r2SCAN+rVV10 gives Tl3BiPu2Se6 (space group No. 12) a sizes of spin moments (with spin-orbit coupling, Pu) of 4.64 μB.

DFT-r2SCAN gives Pb2CmSbO6 (space group C2/c) a sizes of spin moments (with spin-orbit coupling, Cm) of 6.15 μB.

r2SCAN+rVV10 gives TlAg2PdBr8 (space group P2/m) a sizes of spin moments (with spin-orbit coupling, Pd) of 0.55 μB and a net spin moment (with spin-orbit coupling) of 0.96 μB per formula unit.

r2SCAN+rVV10 gives ordered RbGdTe0.5S1.5 (space group No. 156) a sizes of spin moments (with spin-orbit coupling, Gd) of 6.95 μB.

DFT-r2SCAN gives Fe2IrSi (space group F-43m) a sizes of spin moments (with spin-orbit coupling, Ir) of 0.30 μB and a net spin moment (with spin-orbit coupling) of 5.21 μB per formula unit.

r2SCAN+rVV10 predicts that UI2F (space group No. 160) has a sizes of spin moments (with spin-orbit coupling, U) of 2.40 μB and a net spin moment (with spin-orbit coupling) of 2.90 μB per formula unit.

r2SCAN+U+rVV10 gives NiSnF4 (space group No. 5) a sizes of spin moments (with spin-orbit coupling, Ni) of 1.73 μB.

r2SCAN+rVV10 gives KReH2Cl8 (space group No. 2) a sizes of spin moments (with spin-orbit coupling, Re) of 1.14 μB.

DFT-r2SCAN gives Sr2CuIrO6 (space group I4/m) a sizes of spin moments (with spin-orbit coupling, Cu) of 0.61 μB and a sizes of spin moments (with spin-orbit coupling, Ir) of 1.03 μB.

DFT-r2SCAN gives Sr2CdPtO6 (space group No. 14) a sizes of spin moments (with spin-orbit coupling, Pt) of 0.47 μB, a sizes of spin moments (with spin-orbit coupling, O) of 0.14 μB and a net spin moment (with spin-orbit coupling) of 1.55 μB per formula unit.

r2SCAN+U gives NaMnAm3Ti3O12 (space group P1) a sizes of spin moments (with spin-orbit coupling, Mn) of 4.05 μB and a sizes of spin moments (with spin-orbit coupling, Am) of 5.19 μB.

r2SCAN+U gives NaAc3Mn2O9 (space group No. 164) a sizes of spin moments (with spin-orbit coupling, Mn) of 2.50 μB.

r2SCAN+rVV10 gives LiBaNpSe3 (space group Cmcm) a sizes of spin moments (with spin-orbit coupling, Np) of 3.58 μB and a net spin moment (with spin-orbit coupling) of 3.88 μB per formula unit.

r2SCAN+rVV10 gives Tl3Cr2ZrSe6 (space group No. 12) a sizes of spin moments (with spin-orbit coupling, Cr) of 3.11 μB and a net spin moment (with spin-orbit coupling) of 6.95 μB per formula unit.

r2SCAN+U gives RbAgPuCl6 (space group P-31c) a sizes of spin moments (with spin-orbit coupling, Pu) of 3.70 μB and a net spin moment (with spin-orbit coupling) of 3.85 μB per formula unit.

DFT-r2SCAN predicts that MnNp3N6 (space group No. 36) has a sizes of spin moments (with spin-orbit coupling, Mn) of 1.71 μB, a sizes of spin moments (with spin-orbit coupling, N) of 0.13 μB and a net spin moment (with spin-orbit coupling) of 9.57 μB per formula unit.